Computed values

compound, symmetry, method, theoretical direct band gap [eV]
HgCrF₈, "R-3, No. 148", HSE, 1.33